DFT results

formula; symmetry; case; theory; result
ZnBeS2; I-42d; holes; r2SCAN with spin–orbit coupling; "S (600 K, doping 1e+18 cm⁻³) 686 μV K⁻¹; S (600 K, doping 1e+19 cm⁻³) 489 μV K⁻¹; S (600 K, doping 1e+20 cm⁻³) 296 μV K⁻¹; S (600 K, doping 1e+21 cm⁻³) 127 μV K⁻¹"
AuGaS2; R-3m, no. 166; T = 300 K; r²SCAN; "lattice thermal conductivity along the a axis 5.4 W/(m K); lattice thermal conductivity along [010] 5.4 W/(m K); lattice thermal conductivity along [001] 12 W/(m K)"